Calculated properties

monoclinic HfO₂ (space group P2₁/c, No. 14), interstitial Rh, charge 0, spin 1/2, about C1 symmetry, nucleus: O with 3 Hf at 2.07 to 2.15 Å and 1 Rh at 2.30 Å, 2.3 Å from the atom with the most spin | r2SCAN on HSE06 geometries (remark: this charge is never the stable one) | quadrupolar coupling constant χ of oxygen-17: -1.76 MHz | N↑ − N↓ in the atom's Voronoi cell: 0.073 electrons
the reaction SiH3N(CH3)2* → SiH2N(CH3)2* + H* on Ni/Si-terminated NiSi(111) precovered with 1.9 acac per nm², 1.54 nm² cell, acac: acetylacetonate | harmonic transition-state theory on r2SCAN+rVV10//rev-vdW-DF2 (remark: the same calculation in rev-vdW-DF2 missed its lab check on clean surfaces' barriers; an adsorbed state may be short-lived; the saddle has no imaginary mode on a rigid slab; may be too fast, as any rise to the separated fragments isn't counted) | log10 of the forward rate coefficient in s⁻¹ at 200 °C: 10.0 | log10 of the forward rate coefficient in s⁻¹ at 300 °C: 10.3 | log10 of the forward rate coefficient in s⁻¹ at 400 °C: 10.6
α-cristobalite SiO2(101) with 4.9 single silanols per nm², reaction O-Al(NMe2)2* + NH3 → O-Al(NH2)(NMe2)* + HNMe2 (co-reactant's ligand exchange; following O-H* + Al(NMe2)3 → O-Al(NMe2)2* + HNMe2; the grafted Al is bonded to one O and one OH of the surface), 1.63 nm² cell | r2SCAN+rVV10 (remark: not checked against measurements) | E_rxn (non-interacting reactants to non-interacting products): 0.86 eV | E(separated products) − E(separated reactants) at the best site found: -0.02 eV | E(adsorbed products before desorption) − E(separated reactants): -1.06 eV | desorption energy of the gaseous byproduct: 1.93 eV
amorphous mixed oxide of indium, gallium and zinc in the atomic proportions 10:1:1, Zn atom (bonded to 4 O at 1.89 to 1.96 Å), defect-free quenched configuration #6 | LAK on r2SCAN geometries (remark: such values missed their lab check; a learned potential made the glass; the sign means little, as η is near 1) | electric quadrupole interaction constant C_Q(⁶⁷Zn): 20.3 MHz
an N dangling bond (backed by three Ga) with added F near the interface of SiO2 on the polar faces of GaN, 1.1 Å into the GaN from interface 2, the N face, (000-1), of GaN against SiO2 | HSE06 (remark: one site in one model; the site was built around H, so may be tight; a lower structure may be missing; the passivant doesn't stay bonded at the defect; the defect moves or rebonds away from this site; not checked against measurements) | dissociation energy for release of a free F atom, defect charge q = -1 in both initial and final states: 1.32 eV | energy gain on capture of a neutral F atom from vacuum (Fermi level at the GaN conduction-band minimum, positive if exothermic): 2.29 eV
amorphous In-Zn oxide (In:Zn = 5:1), O atom (bonded to 4 In; 3.57 Å from the defect) at interstitial H (charge -1; as a hydroxyl; nearest metals In at 2.4 Å, Zn at 2.5 Å, In at 2.7 Å, In at 2.9 Å and In at 2.9 Å) | r²SCAN (remark: not checked against measurements; a learned potential made the glass; it may ionize in a larger cell; metals trap two of the electrons, and in HSE06 such forms are almost never as stable as charge +1; without the cell's charged background, about 0.2 eV higher per unit of positive charge; with the core hole its sign may differ) | initial-state O 1s core-level binding energy shift relative to the O average in the defect-free film: 0.06 eV | initial-state oxygen 1s core-electron binding energy minus that of the same atom without the defect: -0.10 eV
Ge (Fd-3m) with Zn on 1.56% of the Ge sites (6.8×10²⁰ cm⁻³), periodic array of neutral dopants, at the undoped r2SCAN lattice, no spin-orbit coupling, conduction band edge taken at L | TASK on r2SCAN geometries (remark: the same calculation in HSE06 missed its lab check) | hole optical mass: 0.304 m₀ | ωp (unscreened): 2.49 eV
O interstitial near the amorphous Al₂O₃/bixbyite In₂O₃(001) interface, 2.7 Å into the amorphous Al2O3 from interface 2, bonded to 1 Al + 1 In + 1 O at charge +2, bonded to 3 Al at charge -2 | TASK (remark: one site in one model; the defect moves or rebonds away from this site; not converged with the cell's size; its depth differs with its charge; the same calculation in HSE06 missed its lab check) | 0/-2 ionization level above the VBM of bixbyite In₂O₃: 1.85 eV
splitting of surface-bound CH₃CHCHC into surface-bound CH₂CHCHC and one hydrogen adatom on the molybdenum/silicon-terminated (110) face of tetragonal MoSi₂ | RPBE//rev-vdW-DF2 (remark: not checked against measurements) | reaction energy relative to isolated adsorbed species, without coadsorbate interactions: 0.65 eV
gallium phosphide (GaP), As-for-Ga substitution, charge -1, spin 1/2, about C3v symmetry, nucleus: Ga with 4 P at 2.35 to 2.36 Å, 6.97 Å from the atom with the most spin, mean of 3 alike | DD-PBE0 on HSE06 geometries (remark: a mean over unlike nuclei or directions) | N↑ − N↓ in the atom's Voronoi cell: 0.006 electrons
gaseous LaCl3(NHMe2), name: trichloro(dimethylamine)lanthanum | G0W0@ωB97X-D3(BJ)//ωB97X-D3(BJ) (remark: not checked against measurements) | binding energy of the occupied level numbered 13 from the HOMO, degenerate sets counted once: 22.8 eV | binding energy of the occupied level numbered 14 from the HOMO, degenerate sets counted once: 23.3 eV | binding energy of the occupied level numbered 15 from the HOMO, degenerate sets counted once: 24.4 eV | binding energy of the occupied level numbered 16 from the HOMO, degenerate sets counted once: 26.3 eV | binding energy of the occupied level numbered 17 from the HOMO, degenerate sets counted once: 26.7 eV | binding energy of the occupied level numbered 18 from the HOMO, degenerate sets counted once: 30.1 eV
S substituting for Co at the Σ11 (113)[1-10] symmetric tilt grain boundary in fluorite CoSi2, 1.07 solute atoms per nm² | r²SCAN (remark: not checked against measurements) | ΔE_seg, most stable site, referenced to the like site in bulk CoSi₂ (negative for binding): -0.77 eV
bare tetragonal SrTiO3(001), SrO-ended, ordered monolayer of the alcohol C12H26O (R-OH → RO* + H*, R = dodecyl, H* on a surface anion) | rev-vdW-DF2 (remark: not checked against measurements; a small difference, which magnifies errors) | energy change per molecule added on taking the packing density from 3.30 to 4.95 per nm² (negative if energy is released): -2.1 eV
the reaction MoO(acac)2(OH)* + H* → MoO(acac)2* + H2O* on Mo(111), acac: acetylacetonate | RPBE//rev-vdW-DF2 (remark: close to its periodic image, so may depend on the cell's size; the barrier may be far too high, as the path may not begin at the reactant's lowest pose; only an estimate, as no saddle converged) | E_act vs. separately adsorbed reactants: 2.90 eV
amorphous In-Zn oxide (In:Zn = 1:3), O atom (bonded to 1 In and 2 Zn; 2.99 Å from the defect) at an O vacancy with one H 3.0 Å away (charge -1; as H on metal; the missing O was bonded to 1 In and 3 Zn; the metals nearest to the vacant site are Zn at 1.4 Å, Zn at 1.5 Å, In at 2.1 Å, Zn at 2.5 Å and Zn at 3.2 Å) | r²SCAN (remark: such values missed their lab check; a learned potential made the glass; it may ionize in a larger cell; metals trap two of the electrons, and in HSE06 such forms are almost never as stable as charge +1) | nuclear quadrupole coupling constant C_Q of ¹⁷O: 3.33 MHz | quadrupolar asymmetry parameter ηQ: 0.62
La on Hf's site near the interface of monoclinic HfO2(001) on amorphous SiO2, d = 0.9 Å from interface 2 into the monoclinic HfO₂ layer, site with 7 O nearest neighbours | HISS (remark: one site in one model; a metastable level in HSE06; involves a charge at which the stack's own anions bond to each other; the same calculation in HSE06 missed its lab check) | Et − EV (+1/0, m-HfO₂): 2.01 eV
clean anatase TiO₂(101), F atom (bonded to C, and to Ti of the surface; one of 2 alike) of intact adsorbed hexafluorobutadiene, adsorbed at an areal density of 0.86/nm² | r2SCAN+rVV10 (remark: at best metastable, as a reacted form is lower) | r(F-C): 1.38 angstrom | adsorbate–surface F–Ti bond length: 2.40 angstrom | z coordinate relative to the highest non-hydrogen atom of the slab without adsorbate: 1.4 angstrom
wurtzite BeO, interstitial H neighboring a F-for-O substitution, charge -2, Cs symmetry, local vibrational mode: the highest of 3 | HSE06 at r2SCAN's lattice | harmonic vibrational frequency (104-site supercell, single k-point): 2059 cm-1
unfunctionalized ZrN(100), ordered monolayer of the amine C8H19N (R-NH2 → RNH2*, R = octyl), molecular coverage 3.18 nm⁻², 1 per periodic cell | optB88-vdW on rev-vdW-DF2 geometries (remark: not checked against measurements; noisy by about 0.05 eV) | work function Φ of the uncoated substrate: 2.70 eV
beta-Si3N4 (space group P63/m), Nb on Si's site, charge 0, spin 1/2, about Cs symmetry, nucleus: Nb with 5 N at 1.94 to 2.76 Å, part of the defect and with the most spin | PBEsol on HSE06 geometries (remark: transition-metal guests' couplings missed their lab check; much of the isotropic part may be the PAW potential's error; the PAW potential put a test molecule's isotropic part far off; the orbital term is left out, and may be large) | isotropic part of the ⁹³Nb hyperfine tensor: -85.5 MHz
the sublimation Ag3(C10H10F7N2)3(s) → Ag3(C10H10F7N2)3(g) (C10H10F7N2 has SMILES CC(C)(C)c1cc(C(F)(F)C(F)(F)C(F)(F)F)n[n-]1), molecular crystal, space group P21/c, 4 formula units per primitive cell, an ordered model of a disordered crystal | r2SCAN-D4//rev-vdW-DF2 (remark: the same calculation in rev-vdW-DF2 missed its lab check on differences between like compounds) | E_sub (no ZPE or thermal corrections): 185.3 kJ mol⁻¹ | heat of sublimation at 298 K (approximated as static energy − 2RT): 180.4 kJ mol⁻¹ | D4 term of the sublimation energy excluding zero-point and thermal effects: 130.3 kJ mol⁻¹
otherwise clean Ge(001)-2×1, reaction Si2H5* → SiH2* + SiH3* (decomposition of an adsorbed fragment; the group's SiH3 moves to a surface Ge atom that is bonded to its site, and its Si atom bonds to a surface Ge atom that is bonded to its site) at neighbouring atoms of two dimers in one row (Ge-Si2H5 and Ge-H), 2.56 nm² cell | r2SCAN+rVV10 (remark: this method missed its lab check on barriers; a state with two lone dangling bonds may have a lower, spin-polarized form) | forward activation energy: 0.51 eV | reverse activation energy: 0.50 eV
GaAs(110) surface without adsorbates, reaction MeOH → OMe* + H* (dissociative adsorption), surface cell area 1.35 nm² | HSE06-D3(BJ)//r2SCAN+rVV10 (remark: r2SCAN+rVV10 missed its lab check on barriers) | surface reaction barrier from the adsorbed reactant, E_act: 1.63 eV | TS energy vs. separated reactants: 0.64 eV | reverse activation energy: 0.61 eV
one Nb atom on free-standing monolayer GaSe with one Se vacancy in the upper face | r2SCAN+rVV10 (remark: not checked against measurements; assumes that the spin changes freely; leaving the opening costs more) | through-plane migration barrier across the sheet from the deepest site: 3.67 eV
AlF₃ adsorbed on the Al-terminated Al₃Ta(110) surface pre-covered by 8.6 C nm⁻², 1.4 nm² surface supercell | r2SCAN+rVV10//rev-vdW-DF2 (remark: the same calculation in rev-vdW-DF2 missed its lab check on clean surfaces; the surface itself rearranges; the layer rearranges into a lower form than its reference; the layer has a lower arrangement that the search missed; may include a further rebuilding of the surface) | energy of adsorption (negative = exothermic): -3.36 eV
non-crystalline In-Ga oxide of metal composition In:Ga = 1:5, Ga atom (with a share of the trapped electrons; neighbours O at 1.86, 1.90 and 1.96 Å; nearest metal Ga at 2.62 Å; 1.41 Å from the defect) at an O vacancy (charge 0; the missing O was bonded to 1 In and 2 Ga; nearest metals Ga at 1.3 Å, Ga at 1.4 Å, In at 2.6 Å, Ga at 3.3 Å and In at 3.7 Å) | LAK on r2SCAN geometries (remark: such values missed their lab check; a learned potential made the glass) | ⁷¹Ga quadrupolar coupling constant C_Q: -24.8 MHz | quadrupolar asymmetry parameter ηQ: 0.52
aluminum nitride (AlN), Zr-for-Al substitution neighboring a Ca-for-Al substitution, charge +1, spin 1/2, about C1 symmetry, nucleus: N with 4 Al at 1.85 to 1.90 Å, 2.76 Å from the atom with the most spin | PBEsol on HSE06 geometries | ¹⁴N isotropic hyperfine coupling constant: 2.40 MHz | nitrogen-14 anisotropic hyperfine parameter (A∥ − a)/2: 4.28 MHz | CQ(¹⁴N): -0.10 MHz | N↑ − N↓ in the atom's Voronoi cell: 0.080 electrons
amorphous mixed oxide of indium, gallium and zinc in the atomic proportions 1:3:2, O atom (bonded to 1 In, 1 Ga and 2 Zn; 3.69 Å from the defect) at an O vacancy (charge +2; the missing O was bonded to 2 In, 1 Ga and 1 Zn; nearest metals Zn at 2.2 Å, In at 2.3 Å, In at 2.3 Å, Ga at 2.9 Å and Ga at 3.2 Å) | HSE06 on r2SCAN geometries (remark: such values missed their lab check; a learned potential made the glass) | nuclear quadrupole coupling constant C_Q of ¹⁷O: 3.32 MHz
Si dangling bond with N_3 back-bonding and an added F, near the Si₃N₄/GaN interface on the polar faces, 1.0 Å inside the a-Si₃N₄ layer, measured from interface 2 with the N-face (0001̄) of GaN | HISS (remark: one site in one model; shallow levels aren't counted; a lower structure may be missing; the carrier is trapped on other atoms nearby) | equilibrium charge state with EF = E_VBM of GaN: 2 e | most stable defect charge when the Fermi energy is at the bottom of the GaN conduction band: 0.00 e
amorphous In-Zn oxide (In:Zn = 1:5), Zn atom (bonded to 4 O; to 5 O without the defect; 3.23 Å from the defect) at interstitial H (charge -1; as H on metal; nearest metals Zn at 1.6 Å, Zn at 1.7 Å, Zn at 2.9 Å, Zn at 3.2 Å and Zn at 3.2 Å) | r²SCAN (remark: such values missed their lab check; a learned potential made the glass; usually not the lowest form at this charge; includes a lasting rearrangement of the glass) | electric quadrupole interaction constant C_Q(⁶⁷Zn): -19.9 MHz | quadrupolar asymmetry parameter ηQ: 0.33
m-ZrO₂, Sr-for-Zr substitution neighboring a Cl-for-O substitution, charge -2, spin 1/2, on the O site with 3 Zr at a mean 2.09 Å, about C1 symmetry, nucleus: Zr with 7 O at 2.05 to 2.27 Å, 5.57 Å from the atom with the most spin | PBEsol on HSE06 geometries (remark: hardly checked against measurements for such a metal; much of the isotropic part may be the PAW potential's error; the isotropic part is numerically unsure by about 3 MHz; the orbital term is left out, and may be large; the isotropic part lacks core polarization) | ⁹¹Zr isotropic hyperfine coupling constant: -7.04 MHz
corundum (Al₂O₃), Si-for-Al substitution neighboring a C-for-O substitution, charge +1, spin 1, about C1 symmetry, nucleus: C with 1 Si at 1.83 Å and 3 Al at 2.00 to 2.18 Å, part of the defect and with the most spin | PBEsol on HSE06 geometries | isotropic ¹³C hyperfine coupling constant: 35.1 MHz | axial component b of the carbon-13 hyperfine tensor (A∥ = a + 2b): -32.5 MHz | N↑ − N↓ in the atom's Voronoi cell: 1.350 electrons